Simulation summary

1. In2SnTeO8 (space group Cmmm): DFT-HSE06 calculated VBM–CBM gap 2.45 eV
2. tetragonal copper(I) tetrabromoaluminate (space group P-42c), Zn_Al center, 1/4 substitution: DFT-r2SCAN unit-cell edge length a 5.878 Å, lattice parameter c 10.24 Å, ⟨d_NN⟩ (dopant site, 4-fold coordination) 2.415 Å, relative variation of the volume per atom 0.869 %